Computed values

Crystal; System; Theory; Remark; Result
clean (110) surface of tungsten; "reaction [C3H5O]* + Hf(NMe2)4 → NMe2* + [C3H5O]Hf(NMe2)3 (Hf(NMe2)4 = tetrakis(dimethylamido)hafnium) at a full inhibitor layer of acetone (bound by acetone → C3H5O* + ½ H2; 4.7 per nm²), slab cell with a surface area of 1.48 nm²"; optB88-vdW//r2SCAN+rVV10; not checked against measurements; "transition-state energy (relative to the separated reactants) 1.08 eV; activation barrier (from the adsorbed state) 2.03 eV; reaction energy (from the separated reactants to the adsorbed products) -0.36 eV; reaction energy (from the separated reactants to the separated products) 0.81 eV"
a-HfO2 (6.7 OH/nm²); "reaction O-H* + HfCp(OMe)3 → O-Hf(OMe)3* + CpH (HfCp(OMe)3 = (cyclopentadienyl)trimethoxohafnium) at a full inhibitor layer of butanethiol (bound by BuSH + OH* → C4H9S* + H2O; 3.3 per nm²), slab cell with a surface area of 1.19 nm²"; ωB97M-V//r2SCAN+rVV10; "not checked against measurements; one patch of a glass that a learned potential made"; "transition-state energy (relative to the separated reactants) 0.84 eV; activation barrier (from the adsorbed state) 1.68 eV; shift of the transition-state energy by the inhibitor (inhibited less uninhibited surface, each at its best site) 2.36 eV; reaction energy (from the separated reactants to the adsorbed products) 0.11 eV; reaction energy (from the separated reactants to the separated products) 0.81 eV"
clean (0001) surface of ruthenium; "reaction Hf(NMe2)4 → C8H23HfN4* + H* (by C-H scission; Hf(NMe2)4 = tetrakis(dimethylamido)hafnium) at a full inhibitor layer of 1,3-diisopropylimidazol-2-ylidene (bound by IiPr → C9H15N2* + ½ H2; 1.9 per nm²), less one molecule per cell,, slab cell with a surface area of 1.57 nm²"; rev-vdW-DF2//r2SCAN+rVV10; "not checked against measurements; the top may be a constrained point on the way into the layer"; "transition-state energy (relative to the separated reactants) -0.55 eV; shift of the transition-state energy by the inhibitor (inhibited less uninhibited surface, each at its best site) 2.28 eV"
OH-terminated α-cristobalite SiO2(101) (single silanols, 4.9 OH/nm²); "reaction O-[C3H9Si]* + MoCl5 → O-MoCl4* + [C3H9Si]Cl at a full inhibitor layer of (dimethylamino)trimethylsilane (bound by SiMe3(NMe2) + H* → SiC3H9* + C2H7N; 2.5 per nm²), less one molecule per cell,, slab cell with a surface area of 1.63 nm²"; r2SCAN+rVV10; "not checked against measurements; an unconfirmed saddle"; "transition-state energy (relative to the separated reactants) 1.89 eV; activation barrier (from the adsorbed state) 2.66 eV"
bare Cu(111); "reaction Ru(EtCp)2 → Ru(EtCp)* + EtCp* (Ru(EtCp)2 = bis(ethylcyclopentadienyl)ruthenium) at a full inhibitor layer of butylsilane (bound by SiH3(nBu) → SiC4H11* + ½ H2; 6.1 per nm²), less one molecule per cell,, 1.48 nm² cell"; r2SCAN+rVV10; "not checked against measurements; a surface atom is drawn up, over an unknown barrier; from a constrained structure, not a true saddle; its electronic state is in doubt"; "transition-state energy (relative to the separated reactants) 4.70 eV; activation barrier (from the adsorbed state) 5.55 eV"
bare (100) face of TiN; "reaction MoCl5 → MoCl4* + Cl* at a full inhibitor layer of benzoic acid (bound by PhCOOH → C7H5O2* + ½ H2; 5.6 per nm²), slab cell with a surface area of 1.78 nm²"; r2SCAN+rVV10; "not checked against measurements; a surface atom is drawn up, over an unknown barrier; from a constrained structure, not a true saddle"; "transition-state energy (relative to the separated reactants) 3.70 eV; shift of the transition-state energy by the inhibitor (inhibited less uninhibited surface, each at its best site) 9.33 eV"